Calculated properties

r2SCAN+rVV10 gives one Kr atom in TiSi₂O₆ in non-crystalline form (energetically preferred site in one glass model, centered 3.05 Å from the nearest atom of the unperturbed network, closest approach Kr–O at 3.16 Å, guest at rest) (remark: a learned potential made the glass) a Bader charge of Kr of 0.01 e, a largest displacement of an atom of the glass of 0.11 Å and a strain energy of the glass of 0.02 eV.
DFT-HSE06 predicts that V_O near the orthorhombic HfO₂(100)/amorphous Al₂O₃ interface (orthorhombic HfO₂, 2.8 Å from interface 2, Hf CN = 4) (remark: one site in one model; this method missed its lab check) has a vertical level above valence band of orthorhombic HfO2 (charge 0 to -1) of 6.07 eV, a relaxation energy after the vertical transition (charge 0 to -1) of 0.72 eV, a vertical level above valence band of orthorhombic HfO2 (charge -1 to 0) of 4.43 eV, a relaxation energy after the vertical transition (charge -1 to 0) of 0.92 eV and a mass-weighted displacement ΔQ between the charge states (0/-1) of 3.1 amu^½ Å.
HSE06 ΔSCF on r2SCAN+rVV10 geometries gives a Hf atom (bonded to 4 Cl, and to 2 O of the surface) of intact adsorbed HfCl4 on TMS-silylated amorphous SiO₂ with 2.1 O-SiMe3 and 2.1 OH per nm² (adsorbed at a surface density of 0.69 × 10¹⁴ per cm²) (remark: not checked against measurements; one small patch, and a learned potential made the glass; the surface is metastable, as it has a lower form; less sure for a transition metal in a compound) a core-level Hf 4f7/2 binding-energy shift (relative to Hf bonded to 4 Cl in gaseous HfCl4) of -2.10 eV.
transition-state theory with Eckart tunneling on r2SCAN-D4//ωB97X-D3(BJ) gives the bimolecular gas-phase insertion step GeH₂ + SiH₃N(CH₃)₂ → CH₃N(CH₃)SiH₂GeH₃ (remark: the same calculation in ωB97M-V missed its lab check on rates; part of the path wasn't followed, so the barrier may be higher; overstated, as the saddle lies below the reactants; may be far slower at low pressure) a log10 of the rate constant in cm³ molecule⁻¹ s⁻¹ (100 °C, high-pressure limit) of -9.4, a log10 of the rate constant in cm³ molecule⁻¹ s⁻¹ (200 °C, high-pressure limit) of -9.4, a log10 of the rate constant in cm³ molecule⁻¹ s⁻¹ (300 °C, high-pressure limit) of -9.4 and a log10 of the rate constant in cm³ molecule⁻¹ s⁻¹ (400 °C, high-pressure limit) of -9.4.
r2SCAN on HSE06 geometries gives the Oᵢ–Te_Si center in Si-I (charge +1, spin 1/2, about Cs symmetry, nucleus: Si with 3 Si at 2.33 to 2.34 Å and 1 Te at 2.58 Å, 4.44 Å from the atom with the most spin) (remark: probably depends on the cell's size; the isotropic part lacks core polarization) an isotropic ²⁹Si hyperfine coupling a of -13.4 MHz and an axial ²⁹Si hyperfine coupling b (A∥ = a + 2b) of -7.58 MHz.
DFT-r2SCAN gives beryllium- and germanium-codoped wurtzite GaN, with 25% and 25% of cation sites occupied, respectively (zero pressure, single Ga₂₄Be₁₂Ge₁₂N₄₈ SQS realization, uniform (no nucleation or domain walls) switching through the layered hexagonal structure) (remark: not checked against measurements) a switching barrier of 462.7 meV per formula unit, an energy of the reversed state relative to the start, with the dopants left in place of 6.1 meV per formula unit and a spontaneous polarization (half the charge switched along c) of 142.3 μC/cm².
r2SCAN+rVV10 gives In at the coincidence interface of Cu(111) with two sheets of graphene (one solute atom in 0.66 nm², cells matched 12:13 at the surfaces, in-plane twist 16.1°, graphene strains -1.5% and -1.5%) (remark: the same calculation in r2SCAN missed its lab check; an idealized interface, with no sites tried inside the graphene) a Rice-Wang change in the work of separation per solute atom (negative if embrittling) (solute on the graphene fracture surface) of 2.56 eV and a change in the work of separation per area (solute on the graphene fracture surface) of 0.62 J/m².
RPBE on rescaled PBEsol geometries gives the I adatom on the (111) surface of Cu (Fm3̄m, #225) (fcc-site I* at the step with bonds to 2 Cu(edge) and 1 Cu(terrace), 1 I* per 7.6 Å of close-packed B step (triangular microfacet), unreconstructed vicinal (332), 11.7 Å terraces) (remark: not checked against measurements) an energy relative to its best terrace site of -0.23 eV.
RPBE//rev-vdW-DF2 gives the reaction SiH* → H* + Si* on Si-terminated Mo3Si(110) precovered with 14.8 Si per nm² (simulation cell of 1.35 nm² in the surface plane) (remark: the surface itself rearranges; the layer has a lower arrangement that the search missed) a reverse activation barrier from the separately adsorbed products of 0.76 eV.
a mean-field microkinetic model on r2SCAN+rVV10//rev-vdW-DF2 (worse than guessing on published processes) gives thermal ALD of MoSi2 on Si-terminated hexagonal MoSi2(10-11) from MoF6, then SiCl4, then H2 (doses: 10 Pa for 2 s then 100 Pa for 10 s then 100 Pa for 10 s, with 5 s purges) (remark: this model missed its lab check; saturation is unsure, as dense layers rebuild the surface; no growth of MoSi2; that may be false, as this functional puts deposition too far uphill) a net Mo growth per cycle (400 °C) of 0.14 atoms/nm² and a net Si growth per cycle (400 °C) of 0.00 atoms/nm².
DFT-r2SCAN gives an O atom (neighbours Zn at 1.90 Å (which has 4 O), In at 2.05 Å (5 O), In at 2.21 Å (4 O), In at 2.38 Å (6 O); 2.36 Å from the defect) at an O vacancy (charge 0; the missing O was bonded to 3 In; nearest metals In at 1.8 Å, In at 1.9 Å, In at 2.4 Å, Zn at 3.0 Å and In at 3.8 Å) in non-crystalline In-Zn oxide of metal composition In:Zn = 5:1 (remark: not checked against measurements; a learned potential made the glass; with the core hole its sign may differ) an initial-state O 1s binding-energy shift (relative to its element's mean in the defect-free film) of 0.59 eV and an initial-state O 1s binding-energy shift (relative to the same atom without the defect) of 0.57 eV.
DFT-r2SCAN gives diffusion of the pair of substitutional Pd and a vacancy on Ni sites along the Σ5 (310)[001] symmetric tilt grain boundary in CsCl-type NiAl (remark: not checked against measurements; a lower path may exist) a migration barrier (along [001]) of 1.90 eV.